Computed values

At the DFT-HSE06 level, ordered Hf0.5Ti0.5SnS4 (space group C2/m) (+2.4% biaxial strain parallel to (001)) shows a calculated minimum direct energy gap of 0.791 eV, a total energy per atom referenced to zero strain of 7.646 meV per atom and a mean in-plane stress σ∥ (positive = tensile) of 2.343 GPa.
According to DFT-PBEsol, Ba2 Cd1 F2 Se2 (space group P-4m2) has a B0 of 50 GPa.
According to rVV10, C8 O4 Te2 (space group Pnnm) (remark: without LO-TO splitting) has an ω_max(Γ) of 1739 1/cm.
According to HISS, Cl5 Cs1 F1 Tc1 Tl1 (space group P42mc) (remark: doubtful: the cells may be in different spin or electronic states, so their differences needn't come from the stated change) has a density of states within about 0.4 eV of the Fermi energy of 0.305 states/eV per atom.
According to DFT-r2SCAN, Ga3 N8 Y5 (space group C222) (fixed Sc5Ga3N8 cell) has an average electron effective mass of 0.35 m_0.
According to AM05, C2 Hf4 N3 W1 (space group I4mm) has a density of states within about 0.2 eV of the Fermi energy of 0.339 states/eV per atom.
According to DFT-PBEsol, Sc2CoAl4Ge2 (space group I4/mmm) (-1.2% biaxial strain in the (100) plane) has a density of states within about 0.2 eV of the Fermi energy of 0.268 states/eV per atom, a total energy per atom referenced to zero strain of 3.584 meV per atom and a mean in-plane stress σ∥ (positive = tensile) of -2.989 GPa.
At the DFT-r2SCAN level, Ge1 K1 P1 (space group P63mc) shows a volume of 25.1 Å³ per atom.
According to SevenNet-l3i5+D3(BJ) (machine-learned potential), Cl1 Rh1 Te1 (space group C2/m) (+2.4% shear, axes [001] and [010]) has a total energy per atom referenced to zero strain of 1.201 meV per atom and a shear stress σs of 0.713 GPa.
According to DFT (LDA), AuIn2 (space group Fm-3m) (+3% biaxial strain in the (110) plane, other dimensions held) has a density of states within about 0.2 eV of the Fermi energy of 0.344 states/eV per atom, a mean Fermi speed of 11.58 10⁵ m/s and a mean in-plane stress σ∥ (positive = tensile) of 4.393 GPa.
At the PBEsol+DMFT level, Fe1 Ga4 Sc2 Sn2 (space group I4/mmm) shows a calculated bandgap energy of 0.00 eV.
At the N12 level, ordered CaAl1.5Ga0.5Se4 (space group Pm) shows a formation energy per atom of -1.05 eV/atom.
At the HSE03 level, Cs2AuH5 (space group I4mm) shows an average electron effective mass of 0.78 m_0.
According to DFT-PBEsol, PuGe (space group Pnma) has a formation energy per atom of -0.61 eV/atom.
According to rVV10, C8H18N2Te4 (space group C2/m) has a hole effective mass mh* harmonically averaged over directions of 1.140 m_0.
At the DFT-r2SCAN level, Cu1 Te2 Zn1 (space group P3m1) shows a volume of 26.7 Å³ per atom.
At the DFT-r2SCAN level, Eu1 Mg5 (space group F-43m) shows a magnetic moment of 1.25 Bohr magnetons per atom.
According to DFT-PBEsol, Pb4 Se2 Sn3 Te5 (space group R3m) has a formation energy per atom of -0.38 eV/atom.
According to DFT-HSE06, Cd1 Hg4 Se2 Te4 Zn1 (space group C2) has an average electron effective mass of 0.31 m_0.
At the DFT-PBEsol level, Ga1 Mg1 Pt1 (space group P63/mmc) shows a volume of 16.0 Å³ per atom.
According to DFT-HSE06, Co5 Nb1 Ni1 Ta1 (space group P4/mmm) has a formation energy per atom of 0.20 eV/atom.
At the optB88-vdW level, Co3 Mo4 Ni1 Rh8 (space group Cm) (+2% biaxial strain parallel to (010)) shows a density of states within about 0.4 eV of the Fermi energy of 0.870 states/eV per atom, a spin polarization near the Fermi level of -4.24 % and a highest spin magnetic moment among all atomic sites of 0.667 μ_B.
At the DFT-PBEsol level, Ce1 O6 Sb1 Zr1 (space group P312) shows a crystal density of 5.915 g/cm^3, a mean NN distance of 2.070 Å, an a-axis length of 5.414 Å, a unit cell dimension c of 4.966 Å and an average of the 6 shortest interatomic distances from the Ce site of 2.383 Å.
At the DFT-r2SCAN level, Hf3 O1 Pb1 (space group Cmcm) shows a formation energy per atom of -1.06 eV/atom.